Formula	System	Method	Remark	Initial-state O 1s core-level binding energy shift relative to the pristine crystal for an atom 4.1 Å from the defect center [eV]
monoclinic HfO2	Si-Sr pair (Si_{Hf}–Sr_{Hf}), q = -2	r²SCAN	such values missed their lab check	-0.85